According to r2SCAN+rVV10, trichloro(cyclopentadienyl)hafnium adsorbed on a full inhibitor layer of butanethiol (bound by BuSH + OH* → C4H9S* + H2O; 3.3 per nm²) on amorphous HfO2 with 6.7×10¹⁴ OH/cm² (1.19 nm² surface unit cell) (remark: not checked against measurements; includes a rearrangement of the surface; one patch of a glass that a learned potential made) has an adsorption energy of the intact molecule, negative when bound of -1.32 eV. At the transition-state theory on HSE06-D3(BJ)//r2SCAN+rVV10 level, the reaction MoH2(C5H5)* + H2 → MoH3* + CpH on AlN(0001), with NH2 on three in four of the top Al atoms and NH3 on the rest, carrying the product of N-H* + MoCp2H2 → N-MoH2(C5H5)* + CpH (1.00 nm² cell, gas at 10 Pa) (remark: not checked against measurements; the polar slab has an unscreened field; the precursor's own reaction is doubtful) shows a kB T² d ln k_des/dT for the gaseous product at 250 °C of 1.92 eV and a log10 k_des (k_des in s⁻¹) for the gaseous product at 250 °C of 0.7. At the rev-vdW-DF2//r2SCAN+rVV10 level, the reaction Hf(NMe2)4 → C8H23HfN4* + H* (by C-H scission; Hf(NMe2)4 = tetrakis(dimethylamido)hafnium) at a full inhibitor layer of acetone (bound by acetone → C3H5O* + ½ H2; 4.7 per nm²) on bare W(110) surface (1.48 nm² surface unit cell) (remark: not checked against measurements; an unconfirmed saddle) shows a transition-state energy relative to the separated reactants of 1.28 eV, a transition-state energy relative to the adsorbed state of 1.94 eV and a change in transition-state energy due to the inhibitor (inhibited − uninhibited, most favorable site on each) of 4.32 eV. At the optB88-vdW//r2SCAN+rVV10 level, HfCl4 adsorbed on a full inhibitor layer of 1,3-diisopropylimidazol-2-ylidene (bound by IiPr → C9H15N2* + ½ H2; 1.9 per nm²), less one molecule per cell, on bare Ru(0001) (1.57 nm² cell) (remark: not checked against measurements) shows an adsorption energy of the intact molecule, negative when bound of -2.83 eV. At the rev-vdW-DF2//r2SCAN+rVV10 level, MoCl5 adsorbed on fluorine-functionalized amorphous Al2O3 at a coverage of 7.2 F/nm² (1.11 nm² surface unit cell) (remark: not checked against measurements; includes a rearrangement of the surface; one patch of a glass that a learned potential made; the adsorbed molecule has a nearly broken bond; the slab has a lower form) shows an adsorption energy of the intact molecule, negative when bound of -1.39 eV. According to transition-state theory on optB88-vdW//r2SCAN+rVV10, the reaction O-H* + Hf(MeCp)2Me2 → O-Hf(MeCp)Me2* + MeCpH (Hf(MeCp)2Me2 = dimethylbis(methylcyclopentadienyl)hafnium) on O-covered TiN(111) (1 ML O in the sites the next N layer would occupy), 1/3 of the O carrying H (A = 1.62 nm², P = 10 Pa) (remark: r2SCAN+rVV10 missed its lab check on sticking probabilities; a higher saddle may lie on the way; an unconfirmed saddle; with estimated vibrations) has a log10 of the net rate per site in s⁻¹ at 150 °C, for this reaction in the absence of competing ones of -5.1, a log10 of the net rate per site in s⁻¹ at 250 °C, for this reaction in the absence of competing ones of -4.4, a log10 of the net rate per site in s⁻¹ at 350 °C, for this reaction in the absence of competing ones of -3.9 and a log10 of the net rate per site in s⁻¹ at 450 °C, for this reaction in the absence of competing ones of -3.5. According to transition-state theory on r2SCAN+rVV10, MoO2Cl2 adsorbed on 2×1-reconstructed Si(100) with both atoms of each dimer terminated by one H apiece (A = 1.18 nm², P = 10 Pa) (remark: not checked against measurements; a lower, reacted state exists) has a log10 θeq of the intact molecule at 250 °C, neglecting reactions of -9.2. At the transition-state theory on optB88-vdW//r2SCAN+rVV10 level, the reaction C5H14NSi* → CH2* + C4H12NSi* at a full inhibitor layer of (dimethylamino)trimethylsilane (bound by SiMe3(NMe2) → SiC5H14N* + ½ H2; 1.8 per nm²) on bare Pt(111) (1.67 nm² cell) (remark: r2SCAN+rVV10 missed its lab check on layers' densities and losses; the products may lie far above their lowest places; with estimated vibrations) shows a decadic logarithm of the reverse reaction rate constant, k in s⁻¹, at 250 °C of 6.4. At the r2SCAN+rVV10 level, the reaction 2 PC6H6O3* → PC6H6O2* + PC6H5O3* + HO* at a full inhibitor layer of phenylphosphonic acid (bound by PhPO3H2 → PC6H6O3* + ½ H2; 4.7 per nm²) on bare Cu(111) surface (1.48 nm² surface unit cell) shows a Bader net atomic charge of the reacting Cu at the saddle point of 0.12 e, a Bader net atomic charge of the reacting P at the saddle point of 2.53 e and a Bader net atomic charge of the reacting O at the saddle point of -1.18 e. At the transition-state theory on r2SCAN+rVV10 (no better than guessing on published processes) level, the initial uptake of bis(cyclopentadienyl)nickel with no inhibitor on bare TiN(100) versus amorphous SiO2 with 4.1 OH per nm² (precursor at 10 Pa) (remark: this method missed its lab check on sticking probabilities; first steps on ideal surfaces, not a film's selectivity; one patch of a glass that a learned potential made; the slab has a lower form; this approach missed its lab check on selectivity; uptake on TiN(100) may be too high) shows an orders of magnitude in uptake-rate ratio, TiN(100) over SiO2, at 150 °C of 6.2, an orders of magnitude in uptake-rate ratio, TiN(100) over SiO2, at 250 °C of 5.8 and an orders of magnitude in uptake-rate ratio, TiN(100) over SiO2, at 350 °C of 5.4. According to rev-vdW-DF2//r2SCAN+rVV10, the reaction Hf(OtBu)4 → Hf(OtBu)3* + OtBu* (Hf(OtBu)4 = tetrakis(tert-butoxo)hafnium) on bare NiAl(110) (0.92 nm² cell) (remark: r2SCAN+rVV10 missed its lab check on barriers; crowded by its periodic images; the saddle may be that of another motion) has a transition-state energy relative to the adsorbed state of 1.18 eV and a transition-state energy relative to the separated reactants of -0.40 eV. At the RPBE//r2SCAN+rVV10 level, the reaction CH3O3S* → CH3* + O3S* at a full inhibitor layer of methanesulfonic acid (bound by MeSO3H → CH3SO3* + ½ H2; 5.9 per nm²) on bare Mo(110) surface (1.54 nm² surface unit cell) (remark: r2SCAN+rVV10 missed its lab check on layers' densities and losses; from a constrained structure, not a true saddle; its electronic state is in doubt; other bonds change too; the path was followed in a higher electronic state; the saddle may be that of another motion) shows an activation energy barrier of 1.19 eV. According to optB88-vdW//r2SCAN+rVV10, the reaction O-H* + AlMe3 → O-AlMe2* + CH4 (AlMe3 = trimethylaluminium) on disordered RuO2 layer on Ru(0001), with 3.8 OH per nm² (a model of ruthenium's native oxide) (1.57 nm² surface unit cell) (remark: r2SCAN+rVV10 missed its lab check on barriers; a higher saddle may lie on the way; its electronic state is in doubt; one patch of a glass that a learned potential made; the reference surface relaxed to a lower form) has a transition-state energy relative to the separated reactants of -1.59 eV. According to optB88-vdW//r2SCAN+rVV10, the reaction MoO2Cl2 → MoO2Cl* + Cl* at a full inhibitor layer of aniline (bound by aniline → C6H6N* + ½ H2; 3.9 per nm²) on bare cubic TaN(100), distorted (1.54 nm² cell) (remark: not checked against measurements; a surface atom is drawn up, over an unknown barrier; from a constrained structure, not a true saddle; its electronic state is in doubt; the ideal slab's distortion is peculiar to this cell; the top may be a constrained point on the way into the layer) has a transition-state energy relative to the separated reactants of -0.57 eV and a change in transition-state energy due to the inhibitor (inhibited − uninhibited, most favorable site on each) of 4.51 eV. According to transition-state theory on optB88-vdW//r2SCAN+rVV10, the reaction [C4H9S]* + Ru(tmm)(CO)3 → [C4H9S]Ru(tmm)(CO)2* + CO (Ru(tmm)(CO)3 = tricarbonyl(trimethylenemethane)ruthenium) at a full inhibitor layer of butanethiol (bound by BuSH → C4H9S* + H*; 4.4 per nm²) on adsorbate-free (010) face of NiSi (Miller indices referred to the Pnma cell with b shortest) (A = 1.13 nm², P = 10 Pa) (remark: not checked against measurements; a higher saddle may lie on the way; from a constrained structure, not a true saddle; the slab has a lower form; with estimated vibrations) has a log10 of the net rate per site in s⁻¹ at 150 °C, for this reaction in the absence of competing ones of -27.6, a log10 of the net rate per site in s⁻¹ at 250 °C, for this reaction in the absence of competing ones of -22.9 and a log10 of the net rate per site in s⁻¹ at 350 °C, for this reaction in the absence of competing ones of -19.6. At the rev-vdW-DF2//r2SCAN+rVV10 level, the reaction O-[C3H9Si]* + Al(iBu)3 → O-Al(iBu)2* + [C3H9Si]iBu (Al(iBu)3 = triisobutylaluminium) at a full inhibitor layer of (dimethylamino)trimethylsilane (bound by SiMe3(NMe2) + H* → SiC3H9* + C2H7N; 0.7 per nm²) on methylated amorphous SiO2 with 2.8 Si-CH3/nm² and 1.4 OH/nm² (model of SiOCH) (1.45 nm² surface unit cell) (remark: not checked against measurements; one patch of a glass that a learned potential made; the slab may have a lower form) shows a transition-state energy relative to the separated reactants of 1.15 eV, a transition-state energy relative to the adsorbed state of 1.94 eV, a reaction energy with the products still adsorbed, referenced to the separated reactants of -1.19 eV and a reaction energy to the fully separated products, referenced to the separated reactants of -0.70 eV. According to transition-state theory on r2SCAN+rVV10, tricarbonyl(trimethylenemethane)ruthenium adsorbed on clean TiC (100) facet (1.21 nm² surface unit cell) (remark: not checked against measurements; a lower, reacted state exists) has a molecular desorption activation energy from the local Arrhenius slope at 250 °C of 1.68 eV, a log10 of the pre-exponential factor for molecular desorption in s⁻¹ at 250 °C of 20.2, a log10 of the rate constant for non-dissociative desorption in s⁻¹ at 150 °C of 0.2, a log10 of the rate constant for non-dissociative desorption in s⁻¹ at 250 °C of 4.1, a log10 of the rate constant for non-dissociative desorption in s⁻¹ at 350 °C of 6.6 and a log10 of the rate constant for non-dissociative desorption in s⁻¹ at 450 °C of 8.5. At the transition-state theory on HSE06-D3(BJ)//r2SCAN+rVV10 level, the reaction Hf(MeCp)2Me(OMe) → Hf(MeCp)2(OMe)* + Me* (opening one of the surface's Si-N bonds; Hf(MeCp)2Me(OMe) = methoxo(methyl)bis(methylcyclopentadienyl)hafnium) on a-Si3N4 surface at coverages of 4.3 nm⁻² for F and 4.3 nm⁻² for NH (A = 1.16 nm², P = 10 Pa) (remark: r2SCAN+rVV10 missed its lab check on sticking probabilities; its edge-sharing tetrahedra may be unusually reactive; one patch of a glass that a learned potential made; the product can fall back, so it assumes a further step that takes 1 s; the saddle may be that of another motion; the slab has a lower form; with estimated vibrations) shows a log10 of the net rate per site in s⁻¹ at 150 °C, for this reaction in the absence of competing ones of -7.1, a log10 of the net rate per site in s⁻¹ at 250 °C, for this reaction in the absence of competing ones of -6.7, a log10 of the net rate per site in s⁻¹ at 350 °C, for this reaction in the absence of competing ones of -7.5 and a log10 of the net rate per site in s⁻¹ at 450 °C, for this reaction in the absence of competing ones of -8.9. According to transition-state theory on optB88-vdW//r2SCAN+rVV10 (no better than guessing on published processes), the initial uptake of WF6 with no inhibitor on bare W(110) vs. a-SiO2 (4.1 OH/nm²) (gas-phase precursor at a pressure of 10 Pa) (remark: r2SCAN+rVV10 missed its lab check on sticking probabilities; first steps on ideal surfaces, not a film's selectivity; one patch of a glass that a learned potential made; the slab has a lower form; this approach missed its lab check on selectivity) has a log10 of the ratio of the uptake rate on W(110) to that on SiO2 at 250 °C of 6.3, a log10 of the ratio of the uptake rate on W(110) to that on SiO2 at 400 °C of 6.0 and a log10 of the ratio of the uptake rate on W(110) to that on SiO2 at 550 °C of 5.8. According to r2SCAN+rVV10, the reaction [C4H9O3P]H* + Ru(EtCp)2 → [C4H9O3P]Ru(EtCp)* + EtCpH (Ru(EtCp)2 = bis(ethylcyclopentadienyl)ruthenium) at a full inhibitor layer of butylphosphonic acid (bound by BuPO3H2 → PC4H10O3* + ½ H2; 5.4 per nm²), less one molecule per cell, on bare Co(0001) surface (1.47 nm² surface unit cell) (remark: not checked against measurements; from a constrained structure, not a true saddle) has a transition-state energy relative to the separated reactants of 3.28 eV and a transition-state energy relative to the adsorbed state of 3.89 eV. At the transition-state theory on HSE06-D3(BJ)//r2SCAN+rVV10 level, MoO2Cl2 adsorbed on a full inhibitor layer of acetylacetone (enol) (bound by Hacac + OH* → C5H7O2* + H2O; 2.8 per nm²), less one molecule per cell, on wurtzite-type CoO(0001) surface with a bridging OH coverage of 5.7 nm⁻² (model of the native oxide of Co) (1.40 nm² surface unit cell) (remark: not checked against measurements; with estimated vibrations) shows a molecular desorption activation energy from the local Arrhenius slope at 400 °C of 3.22 eV, a log10 of the rate constant for non-dissociative desorption in s⁻¹ at 250 °C of -13.3, a log10 of the rate constant for non-dissociative desorption in s⁻¹ at 400 °C of -6.4 and a log10 of the rate constant for non-dissociative desorption in s⁻¹ at 550 °C of -2.0. At the HSE06-D3(BJ)//r2SCAN+rVV10 level, the reaction O-H* + MoCl5 → O-MoCl4* + HCl at a full inhibitor layer of acetic acid (bound by AcOH + OH* → C2H3O2* + H2O; 3.4 per nm²), less one molecule per cell, on OH-terminated a-WO3 (4.1 OH/nm²) as a model for tungsten native oxide (1.46 nm² surface unit cell) (remark: not checked against measurements; a product has no bond to the surface, and might desorb; its electronic state is in doubt; may be too low, as electrons probably enter the slab's coarsely sampled conduction band; one patch of a glass that a learned potential made) shows a reaction energy to the fully separated products, referenced to the separated reactants of 0.41 eV. According to HSE06-D3(BJ)//r2SCAN+rVV10, the reaction HfCl4 → HfCl3* + Cl* at a full inhibitor layer of butanethiol (bound by BuSH + OH* → C4H9S* + H2O; 5.8 per nm²), less one molecule per cell, on (0001) facet of hexagonal La2O3 bearing 10.0 hydroxyl (OH) groups per square nanometer (1.20 nm² surface unit cell) (remark: not checked against measurements; other bonds change too; the inhibitors move aside, over an unknown barrier; the slab has a lower form; the surface has many forms, and lower ones may exist; the top may be a constrained point on the way into the layer) has a transition-state energy relative to the separated reactants of -0.44 eV and a change in transition-state energy due to the inhibitor (inhibited − uninhibited, most favorable site on each) of 3.11 eV. According to transition-state theory on optB88-vdW//r2SCAN+rVV10, bis(ethylcyclopentadienyl)ruthenium adsorbed on a full inhibitor layer of pyridine (bound by pyridine → C5H4N* + H*; 2.0 per nm²), less one molecule per cell, on amorphous MoO3 with 4.1 × 10¹⁴ OH/cm² (model of Mo native oxide) (A = 1.46 nm², P = 10 Pa) (remark: not checked against measurements; one patch of a glass that a learned potential made; with estimated vibrations) has a log10 θeq of the intact molecule at 250 °C, neglecting reactions of -3.8.